Q: What does ωB97M-V/SMD//B3LYP-D4 give for the second transition state in the aqueous cleavage of the Si-N bond of Si(OPO(OH)2)(OH)2-NHSiH3 (a cluster model of nitride in phosphoric acid) by HF with H3PO4 (3 further explicit waters, etchant at 1 mol/L, its parts already together, associative path; at this point: Si-F forms and H transfer)?
A: The Wiberg bond order (WBO) of the silicon–nitrogen bond to the leaving group is 0.47, the charge of the central Si in Knizia's intrinsic atomic orbital scheme is 1.84 e, the leaving-nitrogen IAO charge is -0.93 e and the Wiberg bond index of the forming Si–F bond is 0.10.

Q: What does ωB97M-V/SMD//B3LYP-D4 give for the fifth transition state in the aqueous cleavage of the Si-N bond of Si(OH)2-NH in the ring Si(OH)2NH(SiH2NH) (a cluster model of silicon nitride) by water (helped by H3PO4) (3 further explicit waters, etchant at 1 mol/L, associative path; at this point: Si-N breaks and Si-O breaks)?
A: The Wiberg bond order (WBO) of the silicon–nitrogen bond to the leaving group is 0.42, the charge of the central Si in Knizia's intrinsic atomic orbital scheme is 1.84 e and the leaving-nitrogen IAO charge is -0.95 e.

Task: estimate the ωB97M-V/SMD//B3LYP-D4 result for the second intermediate in the aqueous cleavage of the Si-N bond of SiF3-NHSi(NH2)3 (a cluster model of silicon nitride) by HF2⁻ (3 further explicit waters, etchant at 1 mol/L, associative path; at this point: adduct).
Answer: Wiberg bond order (WBO) of the silicon–nitrogen bond to the leaving group 0.56, charge of the central Si in Knizia's intrinsic atomic orbital scheme 1.95 e and leaving-nitrogen IAO charge -1.17 e

Task: estimate the ωB97M-V/SMD//B3LYP-D4 result for the second transition state in the aqueous cleavage of the Si-N bond of Si(NHSiH3)(NH2)2-NH2 (a cluster model of silicon nitride) by F⁻ with NH4⁺ (3 further explicit waters, etchant at 1 mol/L, its parts already together, associative path; at this point: Si-N breaks).
Answer: Wiberg bond order (WBO) of the silicon–nitrogen bond to the leaving group 0.12, charge of the central Si in Knizia's intrinsic atomic orbital scheme 1.83 e and leaving-nitrogen IAO charge -0.83 e

Task: estimate the ωB97M-V/SMD//B3LYP-D4 result for the intermediate in the aqueous cleavage of the Si-N bond of Si(NH2)2(OH)-N(SiH3)2 (a cluster model of silicon nitride) by OH⁻ with N(CH3)4⁺ (3 further explicit waters, etchant at 1 mol/L, its parts already together, associative path; at this point: adduct).
Answer: Wiberg bond order (WBO) of the silicon–nitrogen bond to the leaving group 0.64, charge of the central Si in Knizia's intrinsic atomic orbital scheme 1.73 e and leaving-nitrogen IAO charge -1.32 e

Q: What does ωB97M-V/SMD//B3LYP-D4 give for the second transition state in the aqueous cleavage of the Si-N bond of SiF-NH at a corner of the cage Si4(NH)6, whose other corners bear H (a cluster model of silicon nitride) by F⁻ (3 further explicit waters, etchant at 1 mol/L, associative path; at this point: H transfer)?
A: The Wiberg bond order (WBO) of the silicon–nitrogen bond to the leaving group is 0.69 and the leaving-nitrogen IAO charge is -1.18 e.

Q: What does ωB97M-V/SMD//B3LYP-D4 give for the second transition state in the aqueous cleavage of the Si-N bond of SiF3-NHCH3 (a cluster model of SiCN) by F⁻ (3 further explicit waters, etchant at 1 mol/L, associative path; at this point: Si-O forms)?
A: The Wiberg bond order (WBO) of the silicon–nitrogen bond to the leaving group is 0.68, the charge of the central Si in Knizia's intrinsic atomic orbital scheme is 1.96 e, the leaving-nitrogen IAO charge is -0.84 e and the Wiberg bond index of the forming Si–O bond is 0.17.

Q: What does ωB97M-V/SMD//B3LYP-D4 give for the first transition state in the aqueous cleavage of the Si-N bond of SiF3-NHBH2 (a cluster model of SiBN) by HF with H3O⁺ (3 further explicit waters, etchant at 1 mol/L, its parts already together, associative path; at this point: Si-F forms and H transfer)?
A: The Wiberg bond order (WBO) of the silicon–nitrogen bond to the leaving group is 0.75, the charge of the central Si in Knizia's intrinsic atomic orbital scheme is 2.06 e, the leaving-nitrogen IAO charge is -0.98 e and the Wiberg bond index of the forming Si–F bond is 0.17.

Task: estimate the ωB97M-V/SMD//B3LYP-D4 result for Int-2 in the breaking of the silicon–nitrogen bond of Si(CH3)(OH)2–NHSiH3 (cluster model for SiCN) by aqueous HF2⁻ with NH4⁺ (3 further explicit waters, etchant at 1 mol/L, its parts already together, associative path; at this point: adduct).
Answer: Wiberg bond order (WBO) of the silicon–nitrogen bond to the leaving group 0.31, charge of the central Si in Knizia's intrinsic atomic orbital scheme 1.81 e, leaving-nitrogen IAO charge -0.96 e and Wiberg bond order (WBO) of the new silicon–fluorine bond 0.52